DFT results

a-InGaZnO₄, H atom (neighbours Zn at 1.75 Å (which has 3 O), In at 2.13 Å (5 O); nearest O at 2.59 and 2.70 Å; H at 1.91 Å) at an O vacancy holding two H (charge +1; as two H on metals; the missing O was bonded to 3 In and 1 Zn; nearest metals Zn at 1.7 Å, In at 2.3 Å, In at 2.3 Å, In at 2.5 Å and Zn at 3.0 Å) by HSE06 on r2SCAN geometries (remark: a learned potential made the glass; the structure isn't a minimum in HSE06; this form is never the stable one in HSE06) → local s spin magnetization inside the PAW sphere 0.144 electrons
a-In–Ga–Zn–O with cation ratio In:Ga:Zn = 1:4:1, O atom (neighbours Ga at 1.80 Å (which has 3 O), Ga at 1.86 Å (4 O), In at 2.60 Å (6 O); 2.96 Å from the defect) at an O vacancy (charge +1; the missing O was bonded to 1 In and 2 Ga; nearest metals Ga at 1.8 Å, Ga at 1.9 Å, In at 2.2 Å, Ga at 3.0 Å and Ga at 3.2 Å) by LAK on r2SCAN geometries (remark: a learned potential made the glass; this form is never the stable one in HSE06) → local s spin magnetization inside the PAW sphere 0.004 electrons, atomic p spin population (PAW sphere) 0.070 electrons
amorphous In-Ga oxide (In:Ga = 1:1), In atom (neighbours O at 2.05, 2.11, 2.24 and 2.26 Å; nearest metal Ga at 2.93 Å; 1.87 Å from the defect) with the most spin in its sphere at an O vacancy (charge +1; the missing O was bonded to 3 In and 1 Ga; nearest metals In at 1.9 Å, In at 2.1 Å, Ga at 2.4 Å, In at 2.6 Å and In at 3.8 Å) by r2SCAN (remark: a learned potential made the glass; this form is never the stable one in HSE06) → local s spin magnetization inside the PAW sphere 0.102 electrons, atomic p spin population (PAW sphere) 0.089 electrons, d-projected spin population within the atomic PAW sphere 0.003 electrons
non-crystalline Ga-Zn oxide of metal composition Ga:Zn = 1:1, Ga atom (neighbours O at 1.85, 1.91 and 1.92 Å; nearest metal Ga at 2.91 Å; 1.83 Å from the defect) with the most spin in its sphere at an O vacancy (charge +1; the missing O was bonded to 1 Ga and 3 Zn; nearest metals Ga at 1.8 Å, Zn at 2.1 Å, Zn at 2.7 Å, Ga at 2.8 Å and Zn at 3.1 Å) by r2SCAN (remark: a learned potential made the glass; this form is never the stable one in HSE06) → local s spin magnetization inside the PAW sphere 0.149 electrons, atomic p spin population (PAW sphere) 0.125 electrons, d-projected spin population within the atomic PAW sphere 0.005 electrons